Calculated properties

Hf5Pd3 (space group P4/mmm) | MACE-MPA-0 (machine-learned potential) (remark: without LO-TO splitting) | highest zone-center phonon frequency 163 cm⁻¹
W2SeTe3, neutral tungsten-site vacancy (next to 2 Se, 4 Te and 2 W) in a sheet, 36-atom cell, from the pure elements | PBEsol | formation energy 2.13 eV
hP12-WB2 (space group P63/mmc), gallium replacing boron (site 1 of 3), 12.5% Ga | r2SCAN-L | density of states within about 0.4 eV of the Fermi level 0.380 states/eV per atom
Sc4O(110) surface (space group Cmce), 5.6 Å film | PBEsol | mean distance to the nearest neighbour 2.177 Å | distance between the film's outermost nuclei 4.259 Å | shortest distance between two atoms 1.996 Å
Sr2Mg5In3 (space group P-4m2), neutral Mg vacancy (site 4 of 4), 30-atom cell, from the pure elements | PET-MAD-S 1.6 (machine-learned potential) | formation energy 0.45 eV
PbS2 (space group Pa-3) | r²SCAN | formation energy -0.40 eV per atom
LaPd4AlIn (space group I-4m2) | LDA (VWN) | density of states within about 0.4 eV of the Fermi level 0.438 states/eV per atom
EuI2(100) surface (space group Pnma), 12.1 Å film | r²SCAN | largest spin moment on one atom 6.988 μB
RuIr(11-20) surface (space group P-6m2), 4.1 Å film | PBEsol | density of states within about 0.2 eV of the Fermi level 1.760 states/eV per atom
Rh7Pt (space group Fm-3m), Ni substituting for Pt, 1 in 4 | HSE06 | substitution energy 0.63 eV
MgZn2S2Te (space group P3m1), neutral Mg vacancy, 54-atom cell | r2SCAN+D3(BJ)-ATM (remark: doubtful: the moment doesn't fit the electron count, so bands are partly filled on this k-mesh) | calculated widest gap near the Fermi level 1.261 eV | calculated gap between filled and empty levels 0.000 eV
Zr4V3N7 (space group R3m), sulfur replacing nitrogen (site 7 of 7), 14.3% S | PBEsol | density of states within about 0.4 eV of the Fermi level 0.621 states/eV per atom | spin polarisation near the Fermi level 5.48 % | net spin moment of the cell 0.449 μB | largest spin moment on one atom 0.233 μB
YbMgGe(100) surface (space group Pnma), 3.6 Å film | r²SCAN (remark: doubtful: the gap is so narrow that the bands may be crossed or inverted) | calculated band gap 0.11 eV
In4SnO8 (space group C2/m), neutral indium-site vacancy (4-fold site), 26-atom cell | SCAN+rVV10 | net spin moment of the cell 3 μB | largest spin moment on one atom 0.739 μB
CaLaPd5P2 (space group P4/mmm), strontium replacing calcium, 1 in 4 | HSE06 | substitution energy 0.58 eV
MoP, slab model of the (110) surface, about 8 Å thick, with N for the outermost P | PBEsol+DMFT | largest lasting moment of a d shell in the paramagnet 0.603 μB | largest instantaneous moment of a d shell 1.916 μB | mass enhancement of the quasiparticles 1.400